DFT results

r-TiO2 (rutile phase), (100) film at +3% biaxial strain, space group Pnn2 by PBEsol (remark: not checked against measurements) -> strain energy with respect to the stress-free structure 48.7 meV per formula unit, average in-plane stress (tensile positive) 8.0 GPa
perovskite SrTiO3 with 1 Ba for Sr in 4 formula units, (110) film at 0% biaxial strain, space group Pm by r2SCAN+rVV10 (remark: not checked against measurements; for one orientation of the dopants) -> strain energy with respect to the stress-free structure 0.0 meV per formula unit, average in-plane stress (tensile positive) 0.1 GPa
perovskite-type SrTiO3 in which hafnium replaces 1 of the titanium atoms in 4 formula units, (001) film clamped to the lattice of SrVO3, space group P4 by LDA (remark: not checked against measurements; for one orientation of the dopants) -> strain energy with respect to the stress-free structure 88.4 meV per formula unit, average in-plane stress (tensile positive) -9.4 GPa, applied biaxial strain (positive for tension) -3.25 %
r-TiO2 (rutile phase), (110) film strained 50% of the way to the lattice of SnO2, space group Ima2 by LDA (remark: not checked against measurements; its symmetry isn't settled) -> strain energy with respect to the stress-free structure 105.3 meV per formula unit, average in-plane stress (tensile positive) 13.1 GPa, imposed in-plane lattice strain via the basal cell edge (+ = tensile) 1.90 %, in-plane strain imposed via lattice parameter c (positive = tensile) 4.67 %
TiO2 crystallized in the anatase phase, (001) film clamped to the lattice of SrVO3, space group I41/amd by r2SCAN+rVV10 (remark: not checked against measurements) -> strain energy with respect to the stress-free structure 8.9 meV per formula unit, average in-plane stress (tensile positive) 3.6 GPa, applied biaxial strain (positive for tension) 1.15 %
rutile TiO2 with 2 La for Ti and 1 O vacancy in 8 formula units, lowest arrangement found, (101) film clamped to the lattice of MoO2, space group P1 by LDA (remark: not checked against measurements; the rutile cell is probably only metastable; the rutile cell is partly reconstructed; for one orientation of the dopants) -> strain energy with respect to the stress-free structure 58.1 meV per formula unit, average in-plane stress (tensile positive) -6.2 GPa, imposed in-plane lattice strain via the basal cell edge (+ = tensile) -2.96 %, in-plane strain imposed via lattice parameter c (positive = tensile) -9.04 %
perovskite LaLuO3, (001) film at 0% biaxial strain, space group Pnma by r2SCAN+rVV10 (remark: not checked against measurements) -> strain energy with respect to the stress-free structure -0.1 meV per formula unit, average in-plane stress (tensile positive) 0.0 GPa
perovskite-phase SrTiO3, (001) film at 0% biaxial strain, space group Cc by r2SCAN+rVV10 (remark: not checked against measurements; its symmetry isn't settled) -> strain energy with respect to the stress-free structure 0.0 meV per formula unit, average in-plane stress (tensile positive) 0.1 GPa
Ruddlesden-Popper Sr4Ti3O10, (001) film clamped to the lattice of SrMoO3, space group Aea2 by PBEsol (remark: not checked against measurements) -> strain energy with respect to the stress-free structure 86.1 meV per formula unit, average in-plane stress (tensile positive) 3.5 GPa, applied biaxial strain (positive for tension) 1.66 %
perovskite-type SrTiO3 in which barium replaces 3 of the strontium atoms in 4 formula units, lowest arrangement found, (111) film at 0% biaxial strain, space group Pm by r2SCAN+rVV10 (remark: not checked against measurements; for one orientation of the dopants) -> strain energy with respect to the stress-free structure -0.3 meV per formula unit, average in-plane stress (tensile positive) -0.1 GPa
rutile TiO2 with 1 Ti replaced by Al and 1 O by F in a supercell of 8 formula units, lowest arrangement found, (110) film clamped to the lattice of IrO2, space group Cm by r2SCAN+rVV10 (remark: not checked against measurements) -> strain energy with respect to the stress-free structure 150.1 meV per formula unit, average in-plane stress (tensile positive) 8.5 GPa, imposed in-plane lattice strain via the basal cell edge (+ = tensile) -2.12 %, in-plane strain imposed via lattice parameter c (positive = tensile) 7.39 %
perovskite-type SrTiO3 in which barium replaces 4 of the strontium atoms in 8 formula units, one quasi-random cell, (001) film clamped to the lattice of SrVO3, space group P42mc by LDA (remark: not checked against measurements; for one orientation of the dopants) -> strain energy with respect to the stress-free structure 117.8 meV per formula unit, average in-plane stress (tensile positive) -9.9 GPa, applied biaxial strain (positive for tension) -3.20 %
rocksalt MgO with 2 Mg replaced by Be in a supercell of 16 formula units, one quasi-random cell, (111) film clamped to the lattice of NbN, space group P1 by r2SCAN+rVV10 (remark: not checked against measurements) -> strain energy with respect to the stress-free structure 115.8 meV per formula unit, average in-plane stress (tensile positive) 16.1 GPa, applied biaxial strain (positive for tension) 5.67 %
rutile-type TiO2 with 1 Hf substituted for Ti per 8 formula units, (001) film at +2% biaxial strain, space group P1 by PBEsol (remark: not checked against measurements) -> strain energy with respect to the stress-free structure 24.2 meV per formula unit, average in-plane stress (tensile positive) 5.6 GPa
rs-MgO, (001) film at -2% biaxial strain, space group I4/mmm by PBEsol (remark: not checked against measurements) -> strain energy with respect to the stress-free structure 16.9 meV per formula unit, average in-plane stress (tensile positive) -7.6 GPa
r-TiO2 (rutile phase), (100) film strained 50% of the way to the lattice of IrO2, space group Pnn2 by r2SCAN+rVV10 (remark: not checked against measurements; functionals give different space groups) -> strain energy with respect to the stress-free structure 43.3 meV per formula unit, average in-plane stress (tensile positive) 5.4 GPa, imposed in-plane lattice strain via the basal cell edge (+ = tensile) -1.20 %, in-plane strain imposed via lattice parameter c (positive = tensile) 3.56 %
r-TiO2 (rutile phase), (101) film strained 50% of the way to the lattice of MoO2, space group P1 by PBEsol (remark: not checked against measurements) -> strain energy with respect to the stress-free structure 22.9 meV per formula unit, average in-plane stress (tensile positive) 5.6 GPa, imposed in-plane lattice strain via the basal cell edge (+ = tensile) 2.75 %, in-plane strain imposed via lattice parameter c (positive = tensile) -2.82 %
perovskite-phase BaZrO3, (110) film at +2% biaxial strain, space group Ibam by LDA (remark: not checked against measurements) -> strain energy with respect to the stress-free structure 51.2 meV per formula unit, average in-plane stress (tensile positive) 5.9 GPa
rs-MgO, (001) film clamped to the lattice of TiN, space group Fm-3m by PBEsol (remark: not checked against measurements; functionals give different space groups) -> strain energy with respect to the stress-free structure 0.1 meV per formula unit, average in-plane stress (tensile positive) -0.6 GPa, applied biaxial strain (positive for tension) -0.16 %
perovskite SrTiO3 with 1 Zr for Ti in 4 formula units, (001) film clamped to the lattice of LaNiO3, space group P4 by LDA (remark: not checked against measurements; for one orientation of the dopants) -> strain energy with respect to the stress-free structure 125.3 meV per formula unit, average in-plane stress (tensile positive) -11.0 GPa, applied biaxial strain (positive for tension) -3.82 %
perovskite-phase CaTiO3, (001) film at +2% biaxial strain, space group Pmn21 by PBEsol (remark: not checked against measurements) -> strain energy with respect to the stress-free structure 37.5 meV per formula unit, average in-plane stress (tensile positive) 4.7 GPa
layered Ruddlesden-Popper perovskite Ca2ZrO4, (001) film at +2% biaxial strain, space group Pbca by r2SCAN+rVV10 (remark: not checked against measurements) -> strain energy with respect to the stress-free structure 66.4 meV per formula unit, average in-plane stress (tensile positive) 4.5 GPa
rutile-type TiO2 with 2 substitutional Al on the Ti sublattice and 1 vacancy on the O sublattice per 16-formula-unit cell, lowest arrangement found, (101) film at -2% biaxial strain, space group P1 by LDA (remark: not checked against measurements; the rutile cell can't hold a distortion that may lower it; for one orientation of the dopants) -> strain energy with respect to the stress-free structure 27.2 meV per formula unit, average in-plane stress (tensile positive) -7.5 GPa
Ruddlesden-Popper Sr5Ti4O13, (001) film at -0.5% biaxial strain, space group Ccce by r2SCAN+rVV10 (remark: not checked against measurements) -> strain energy with respect to the stress-free structure 13.7 meV per formula unit, average in-plane stress (tensile positive) -1.6 GPa